DFT results

Calculations on the (110) surface of HfSiO4 (F-43m) (8.7 Å film) with GGA-PBEsol yield a computed minimum direct band gap of 0.784 eV.
With HSE06@PBE, we obtain for the YLuO₃ (112̄0) surface (P3m1) (7.2 Å slab) a computed minimum direct band gap of 4.519 eV.